First-principles data

Compound & System & Functional & Remark & Thermodynamic charge-state transition energy (0/-1) from the valence band top of GaN [eV] \\
\hline
a Ga vacancy near the interface of Al2SiO5 on GaN(0001) & 1.5 Å into the GaN from interface 2, the N face, (000-1), of GaN against Al2SiO5, at a site bonded to 4 N & TASK & one site in one model; a metastable level in HSE06; the same calculation in HSE06 missed its lab check & 0.90 \\